Relaxed structures from a DFT study of Ga on Si's site at the perfect screw dislocation in Si (Fd-3m)

They can include metastable forms and reference structures, such as a clean host or a free molecule. Learned potentials proposed many of the starting structures, and made any amorphous part.

The defect in the dipole's cell (GaSi575, charge +1), relaxed in r2SCAN:
576
Lattice="20.3435 -18.8596 1.9249 19.8426 18.8596 -1.9245 0 0 15.3992" pbc="T T T"
Si 28.893 9.811 -0.952
Si 13.282 8.966 -0.693
Si 26.657 9.071 -0.733
Si 13.276 6.61 -0.625
Si 15.501 9.773 -0.555
Si 24.412 13.01 -0.577
Si 17.762 5.877 -0.463
Si 24.442 5.924 -0.532
Si 19.981 6.682 -0.452
Si 19.973 9.041 -0.497
Si 22.195 9.844 -0.538
Si 15.501 12.133 -0.525
Si 22.188 12.204 -0.488
Si 17.72 12.934 -0.449
Si 17.789 3.521 -0.319
Si 17.7 15.292 -0.317
Si 19.911 16.106 -0.296
Si 13.566 -0.452 0.05
Si 15.73 0.362 -0.026
Si 39.059 0.385 0.006
Si 19.852 18.459 -0.045
Si 5.596 0.442 0.08
Si 28.771 0.539 0.335
Si 24.654 -3.5 0.397
Si 13.5 -2.813 0.364
Si 5.485 2.787 0.36
Si 34.533 3.484 0.398
Si 26.872 -2.691 0.534
Si 32.331 2.656 0.529
Si 11.315 -3.703 0.646
Si 7.715 3.511 0.611
Si 11.306 -6.023 0.723
Si 7.708 5.885 0.706
Si 29.146 -6.668 0.836
Si 29.143 -9.031 0.921
Si 30.018 6.665 0.852
Si 30.022 9.024 0.926
Si 9.053 -6.689 1.046
Si 9.925 9.016 0.97
Si 9.923 6.653 1.052
Si 31.365 -5.909 1.189
Si 27.763 6.008 1.18
Si 12.162 9.754 1.195
Si 25.547 9.849 1.239
Si 31.349 -3.539 1.261
Si 27.758 3.69 1.255
Si 14.407 5.843 1.344
Si 25.544 12.214 1.299
Si 6.762 -2.664 1.378
Si 12.2 2.678 1.35
Si 16.629 6.644 1.438
Si 23.326 6.705 1.403
Si 16.624 9.003 1.385
Si 23.319 9.064 1.37
Si 18.845 9.806 1.428
Si 14.379 12.913 1.39
Si 4.544 -3.486 1.498
Si 33.576 -2.796 1.523
Si 25.573 2.791 1.532
Si 14.421 3.484 1.494
Si 21.105 5.904 1.479
Si 18.838 12.164 1.47
Si 21.056 12.968 1.46
Si 10.281 -0.55 1.605
Si 18.915 2.737 1.638
Si 21.128 3.545 1.616
Si 21.029 15.324 1.602
Si 33.496 -0.445 1.812
Si 25.487 0.431 1.848
Si 23.326 -0.38 1.925
Si 2.198 0.418 1.904
Si 12.4 0.353 1.885
Si 18.985 0.384 1.906
Si 35.713 0.356 1.921
Si 16.779 -0.43 1.956
Si 6.675 -0.339 2.027
Si 19.159 -16.121 2.184
Si 21.368 -15.305 2.203
Si 21.281 -3.536 2.211
Si 16.83 -2.785 2.19
Si 21.349 -12.948 2.338
Si 19.091 -6.696 2.344
Si 14.618 -3.588 2.294
Si 23.491 -2.722 2.257
Si 35.662 2.703 2.272
Si 4.361 3.577 2.286
Si 16.888 -12.213 2.379
Si 23.567 -12.144 2.412
Si 16.88 -9.855 2.431
Si 23.567 -9.786 2.444
Si 19.1 -9.053 2.388
Si 14.63 -5.945 2.426
Si 21.308 -5.891 2.354
Si 14.67 -13.017 2.474
Si 25.794 -6.623 2.514
Si 10.152 -2.774 2.514
Si 12.415 -9.094 2.628
Si 25.786 -8.979 2.581
Si 12.415 -6.744 2.635
Si 28.043 -3.487 2.575
Si 31.162 3.485 2.56
Si 28.029 -5.855 2.702
Si 8.81 2.868 2.657
Si 31.155 5.847 2.705
Si 28.786 0.578 2.821
Si 8.708 0.563 2.933
Si 28.894 9.826 2.904
Si 7.934 -5.869 3.037
Si 11.057 5.849 3.043
Si 32.511 -6.757 3.107
Si 28.911 2.88 3.1
Si 26.661 9.077 3.147
Si 7.944 -3.5 3.155
Si 30.254 -2.768 3.209
Si 11.057 3.482 3.185
Si 13.282 6.629 3.232
Si 26.661 6.722 3.161
Si 13.278 8.99 3.165
Si 24.44 5.931 3.327
Si 15.502 9.78 3.296
Si 22.192 9.837 3.309
Si 15.497 12.139 3.326
Si 24.408 12.999 3.262
Si 34.708 -3.587 3.44
Si 17.755 5.87 3.385
Si 19.976 6.675 3.395
Si 19.97 9.034 3.35
Si 22.187 12.196 3.359
Si 17.716 12.94 3.403
Si 36.923 -2.785 3.547
Si 3.395 -2.717 3.479
Si 15.562 2.698 3.474
Si 17.777 3.511 3.526
Si 24.458 3.574 3.454
Si 17.694 15.298 3.537
Si 22.246 2.769 3.562
Si 19.905 16.108 3.559
Si 26.761 -0.333 3.72
Si 3.243 -0.376 3.82
Si 36.889 -0.43 3.791
Si 15.602 0.354 3.833
Si 22.28 0.418 3.836
Si 39.09 0.385 3.838
Si 19.841 18.46 3.832
Si 13.376 -0.459 3.932
Si 20.094 -0.4 3.862
Si 5.407 0.438 3.898
Si 32.503 0.354 3.855
Si 22.495 -16.091 4.103
Si 18.033 -15.345 4.143
Si 17.952 -3.567 4.13
Si 20.162 -2.753 4.108
Si 30.379 -0.543 4.126
Si 24.642 -3.482 4.242
Si 13.487 -2.804 4.213
Si 5.472 2.797 4.212
Si 18.011 -12.986 4.284
Si 24.688 -12.928 4.338
Si 20.23 -12.178 4.273
Si 20.224 -9.819 4.314
Si 15.755 -6.725 4.339
Si 22.442 -6.653 4.302
Si 17.973 -5.923 4.263
Si 34.522 3.484 4.255
Si 13.542 -12.242 4.442
Si 15.759 -9.083 4.372
Si 22.445 -9.013 4.356
Si 24.663 -5.845 4.398
Si 26.86 -2.661 4.359
Si 32.301 2.677 4.397
Si 26.91 -12.145 4.51
Si 13.54 -9.888 4.509
Si 26.911 -9.791 4.521
Si 11.255 -3.528 4.461
Si 7.656 3.687 4.497
Si 11.265 -5.903 4.559
Si 7.668 6.006 4.571
Si 29.149 -6.681 4.689
Si 30.022 6.652 4.694
Si 29.14 -9.04 4.767
Si 9.929 9.027 4.821
Si 30.02 9.014 4.771
Si 9.049 -6.67 4.904
Si 9.92 6.669 4.897
Si 31.401 -6.019 5.014
Si 27.801 5.894 5.04
Si 31.411 -3.697 5.081
Si 27.812 3.524 5.133
Si 12.159 9.774 5.065
Si 25.531 9.875 5.09
Si 6.772 -2.696 5.198
Si 12.21 2.648 5.228
Si 14.408 5.828 5.192
Si 16.625 9.001 5.234
Si 23.312 9.067 5.221
Si 25.529 12.228 5.154
Si 14.381 12.914 5.248
Si 4.55 -3.502 5.336
Si 14.43 3.465 5.349
Si 21.096 5.908 5.329
Si 16.629 6.639 5.289
Si 23.315 6.709 5.256
Si 18.848 9.804 5.276
Si 18.842 12.164 5.317
Si 21.063 12.971 5.308
Si 33.597 -2.812 5.373
Si 25.583 2.788 5.381
Si 21.04 15.33 5.448
Si 8.688 0.533 5.454
Si 18.906 2.738 5.484
Si 21.117 3.551 5.464
Si 33.661 -0.451 5.694
Si 6.57 -0.372 5.732
Si 18.962 0.385 5.736
Si 25.677 0.441 5.661
Si 16.774 -0.433 5.761
Si 23.456 -0.37 5.76
Si 2.201 0.416 5.805
Si 35.829 0.358 5.767
Si 12.296 0.323 5.88
Si 19.169 -16.123 6.031
Si 16.822 -2.785 6.031
Si 21.379 -15.312 6.05
Si 14.612 -3.593 6.139
Si 21.291 -3.526 6.065
Si 23.506 -2.714 6.116
Si 35.677 2.7 6.114
Si 4.358 3.577 6.142
Si 21.356 -12.955 6.186
Si 16.884 -12.213 6.232
Si 19.101 -9.05 6.24
Si 19.095 -6.691 6.197
Si 21.314 -5.884 6.206
Si 14.664 -13.017 6.333
Si 23.574 -12.151 6.262
Si 16.88 -9.854 6.284
Si 23.568 -9.794 6.293
Si 14.63 -5.949 6.267
Si 25.793 -9.01 6.425
Si 12.406 -6.733 6.438
Si 25.789 -6.648 6.358
Si 28.011 -3.497 6.4
Si 8.819 2.755 6.364
Si 31.128 3.477 6.439
Si 12.408 -9.091 6.452
Si 28.013 -5.864 6.545
Si 10.162 -2.884 6.507
Si 30.36 -0.578 6.648
Si 31.137 5.846 6.561
Si 28.892 9.813 6.749
Si 10.262 -0.578 6.784
Si 7.918 -5.864 6.896
Si 30.259 -2.886 6.926
Si 11.04 5.845 6.885
Si 32.503 -6.731 6.998
Si 7.913 -3.498 7.034
Si 11.026 3.478 7.007
Si 26.654 6.73 6.965
Si 13.284 8.962 7.005
Si 26.655 9.077 6.97
Si 28.914 2.763 7.072
Si 13.277 6.607 7.074
Si 15.501 9.773 7.145
Si 24.411 13.01 7.124
Si 17.762 5.878 7.238
Si 24.44 5.927 7.168
Si 19.98 6.682 7.249
Si 19.973 9.041 7.203
Si 22.195 9.844 7.162
Si 15.501 12.133 7.177
Si 22.188 12.204 7.213
Si 34.709 -3.59 7.301
Si 3.414 -2.719 7.321
Si 15.579 2.705 7.334
Si 24.454 3.571 7.3
Si 17.72 12.934 7.25
Si 36.919 -2.784 7.407
Si 22.241 2.768 7.403
Si 17.788 3.521 7.382
Si 17.7 15.291 7.385
Si 19.911 16.105 7.404
Si 32.394 0.315 7.568
Si 22.285 0.414 7.64
Si 3.375 -0.375 7.679
Si 20.079 -0.4 7.687
Si 26.66 -0.371 7.698
Si 36.878 -0.433 7.683
Si 15.729 0.363 7.676
Si 39.065 0.386 7.706
Si 19.855 18.458 7.655
Si 13.565 -0.452 7.751
Si 5.598 0.442 7.78
Si 22.491 -16.089 7.965
Si 18.042 -15.34 7.987
Si 17.943 -3.562 7.976
Si 20.155 -2.752 7.954
Si 28.777 0.539 7.962
Si 18.016 -12.985 8.131
Si 20.233 -12.178 8.118
Si 17.965 -5.921 8.113
Si 24.648 -3.5 8.095
Si 13.5 -2.812 8.065
Si 5.486 2.787 8.059
Si 34.524 3.463 8.095
Si 24.69 -12.927 8.198
Si 20.225 -9.821 8.162
Si 15.752 -9.083 8.223
Si 22.445 -9.017 8.203
Si 15.746 -6.724 8.19
Si 22.441 -6.659 8.152
Si 24.662 -5.859 8.245
Si 26.868 -2.694 8.237
Si 32.305 2.641 8.221
Si 13.527 -12.234 8.295
Si 11.315 -3.702 8.347
Si 7.716 3.512 8.31
Si 26.904 -12.126 8.408
Si 13.525 -9.869 8.356
Si 26.909 -9.776 8.398
Si 11.306 -6.022 8.423
Si 7.709 5.886 8.405
Si 29.146 -6.668 8.536
Si 29.144 -9.032 8.619
Si 30.019 6.665 8.553
Si 30.022 9.025 8.626
Si 9.053 -6.687 8.746
Si 9.925 9.017 8.669
Si 9.923 6.654 8.751
Si 31.364 -5.907 8.878
Si 27.758 3.682 8.95
Si 27.765 6.002 8.874
Si 12.162 9.756 8.888
Si 25.547 9.851 8.942
Si 31.353 -3.536 8.969
Si 14.407 5.844 9.044
Si 25.543 12.215 9.001
Si 6.762 -2.664 9.078
Si 12.2 2.679 9.05
Si 16.628 6.645 9.139
Si 23.325 6.706 9.105
Si 16.623 9.004 9.086
Si 23.319 9.065 9.071
Si 18.845 9.806 9.128
Si 14.377 12.916 9.09
Si 4.543 -3.485 9.199
Si 33.583 -2.803 9.226
Si 25.572 2.792 9.229
Si 14.42 3.485 9.194
Si 21.105 5.905 9.18
Si 18.837 12.164 9.171
Si 21.055 12.968 9.16
Si 10.281 -0.55 9.306
Si 18.916 2.737 9.339
Si 21.128 3.546 9.318
Si 21.028 15.324 9.302
Si 33.482 -0.457 9.517
Si 25.507 0.432 9.545
Si 23.34 -0.379 9.618
Si 2.2 0.418 9.603
Si 12.399 0.354 9.586
Si 18.985 0.385 9.609
Si 35.705 0.354 9.607
Si 16.779 -0.43 9.657
Si 6.675 -0.339 9.728
Si 19.16 -16.121 9.885
Si 21.369 -15.305 9.903
Si 21.283 -3.536 9.911
Si 16.83 -2.785 9.891
Si 21.349 -12.949 10.038
Si 19.09 -6.698 10.043
Si 14.618 -3.588 9.994
Si 23.494 -2.722 9.959
Si 35.656 2.698 9.973
Si 4.361 3.576 9.986
Si 16.881 -12.223 10.079
Si 23.566 -12.145 10.112
Si 16.876 -9.862 10.131
Si 23.567 -9.787 10.144
Si 19.097 -9.057 10.087
Si 14.63 -5.945 10.126
Si 21.308 -5.892 10.054
Si 14.659 -13.031 10.172
Si 25.793 -6.626 10.214
Si 10.151 -2.774 10.214
Si 12.415 -9.094 10.329
Si 25.786 -8.98 10.281
Si 12.416 -6.745 10.335
Si 28.047 -3.493 10.276
Si 31.158 3.473 10.266
Si 28.028 -5.859 10.402
Si 8.81 2.869 10.357
Si 31.154 5.839 10.404
Si 28.821 0.55 10.464
Si 8.707 0.563 10.633
Si 28.895 9.824 10.605
Si 7.934 -5.869 10.738
Si 11.056 5.851 10.743
Si 32.509 -6.755 10.801
Si 28.911 2.852 10.786
Si 26.663 9.071 10.845
Si 7.944 -3.499 10.855
Si 30.255 -2.767 10.902
Si 11.057 3.484 10.885
Si 13.281 6.634 10.93
Si 26.667 6.713 10.861
Si 13.276 8.996 10.863
Si 24.443 5.93 11.027
Si 15.501 9.782 10.996
Si 22.192 9.837 11.01
Si 15.494 12.141 11.027
Si 24.408 13 10.963
Si 17.755 5.87 11.085
Si 19.976 6.676 11.095
Si 19.97 9.035 11.051
Si 22.186 12.196 11.059
Si 17.714 12.941 11.102
Si 34.704 -3.585 11.152
Si 36.919 -2.786 11.248
Si 3.394 -2.716 11.179
Si 15.562 2.699 11.174
Si 17.778 3.512 11.227
Si 24.463 3.573 11.156
Si 17.691 15.299 11.238
Si 22.25 2.768 11.262
Si 19.902 16.108 11.259
Si 26.79 -0.339 11.406
Si 3.242 -0.376 11.52
Si 36.879 -0.43 11.486
Si 15.601 0.355 11.533
Si 22.295 0.416 11.535
Si 39.084 0.383 11.531
Si 19.833 18.46 11.53
Si 13.376 -0.458 11.632
Si 20.105 -0.4 11.56
Si 32.484 0.336 11.553
Si 5.406 0.438 11.598
Si 22.496 -16.092 11.803
Si 18.029 -15.348 11.841
Si 17.953 -3.567 11.829
Si 20.165 -2.753 11.808
Si 30.358 -0.556 11.808
Si 24.65 -3.483 11.941
Si 13.487 -2.804 11.912
Si 5.472 2.797 11.912
Si 18.008 -12.989 11.984
Si 24.688 -12.929 12.038
Si 20.227 -12.18 11.972
Si 20.223 -9.821 12.014
Si 15.756 -6.726 12.038
Si 22.441 -6.654 12.001
Si 17.974 -5.924 11.963
Si 34.513 3.476 11.957
Si 13.54 -12.248 12.143
Si 15.758 -9.086 12.072
Si 22.444 -9.015 12.055
Si 24.663 -5.848 12.098
Si 26.87 -2.666 12.064
Si 32.295 2.661 12.102
Si 26.909 -12.146 12.209
Si 13.54 -9.893 12.208
Si 26.91 -9.792 12.221
Si 11.255 -3.528 12.161
Si 7.656 3.687 12.197
Si 11.265 -5.904 12.259
Si 7.668 6.006 12.271
Si 29.149 -6.682 12.391
Si 30.025 6.644 12.396
Si 29.139 -9.04 12.466
Si 9.928 9.029 12.521
Si 30.021 9.008 12.47
Si 9.049 -6.671 12.604
Si 9.919 6.67 12.597
Si 31.403 -6.021 12.707
Si 27.808 5.875 12.737
Si 31.403 -3.705 12.783
Si 27.824 3.499 12.84
Si 12.157 9.779 12.766
Si 25.533 9.871 12.788
Si 6.772 -2.696 12.898
Si 12.21 2.649 12.928
Si 14.407 5.832 12.892
Si 16.625 9.001 12.933
Si 23.314 9.066 12.921
Si 25.53 12.226 12.853
Si 14.378 12.918 12.948
Si 4.549 -3.502 13.036
Si 14.429 3.468 13.048
Si 21.099 5.907 13.029
Si 16.628 6.64 12.988
Si 23.318 6.707 12.955
Si 18.847 9.805 12.976
Si 18.841 12.165 13.016
Si 21.062 12.972 13.007
Si 33.583 -2.799 13.08
Si 25.589 2.781 13.08
Si 21.039 15.33 13.147
Si 8.687 0.533 13.154
Si 18.908 2.738 13.183
Si 21.12 3.55 13.163
Si 6.57 -0.372 13.432
Si 33.647 -0.436 13.411
Si 18.967 0.384 13.432
Si 25.706 0.437 13.361
Si 16.777 -0.433 13.459
Si 23.477 -0.371 13.459
Si 2.196 0.416 13.504
Si 35.819 0.357 13.462
Si 12.295 0.323 13.579
Si 19.166 -16.125 13.729
Si 21.376 -15.315 13.749
Si 16.823 -2.786 13.73
Si 14.612 -3.594 13.838
Si 21.296 -3.526 13.764
Si 23.513 -2.715 13.816
Si 35.675 2.699 13.816
Si 4.357 3.576 13.842
Si 21.353 -12.958 13.885
Si 16.882 -12.216 13.932
Si 19.1 -9.051 13.94
Si 19.096 -6.692 13.897
Si 21.315 -5.884 13.906
Si 14.661 -13.024 14.034
Si 23.571 -12.156 13.961
Si 16.879 -9.856 13.983
Si 23.563 -9.801 13.993
Si 14.63 -5.95 13.966
Si 25.787 -9.02 14.125
Si 12.407 -6.735 14.137
Si 25.782 -6.662 14.058
Si 28.013 -3.52 14.104
Si 8.818 2.756 14.064
Si 31.125 3.462 14.149
Si 12.408 -9.094 14.151
Si 27.999 -5.877 14.245
Si 10.161 -2.884 14.206
Si 31.138 5.834 14.263
Ga 30.345 -0.58 14.354
Si 10.262 -0.578 14.483
Si 7.918 -5.864 14.595
Si 30.248 -2.921 14.623
Si 11.04 5.846 14.585
Si 32.5 -6.726 14.699
Si 7.913 -3.499 14.734
Si 11.026 3.478 14.707
Si 26.659 6.722 14.661
Si 28.912 2.748 14.797
Si 34.703 -3.586 14.999
Si 3.413 -2.718 15.021
Si 15.579 2.706 15.032
Si 24.458 3.567 15
Si 36.914 -2.783 15.107
Si 22.243 2.767 15.102
Si 32.401 0.342 15.298
Si 22.292 0.411 15.334
Si 3.372 -0.374 15.378
Si 20.084 -0.4 15.384
Si 26.668 -0.361 15.42
Si 36.87 -0.431 15.381
Si 22.489 -16.09 15.664
Si 18.039 -15.34 15.686
Si 17.944 -3.562 15.675
Si 20.156 -2.752 15.652
Si 18.016 -12.984 15.831
Si 20.232 -12.178 15.817
Si 17.966 -5.921 15.812
Si 24.689 -12.928 15.898
Si 20.225 -9.821 15.862
Si 15.752 -9.084 15.922
Si 22.445 -9.017 15.903
Si 15.746 -6.724 15.889
Si 22.441 -6.659 15.852
Si 24.662 -5.859 15.944
Si 13.526 -12.237 15.996
Si 26.904 -12.128 16.108
Si 13.525 -9.871 16.056
Si 26.908 -9.778 16.098
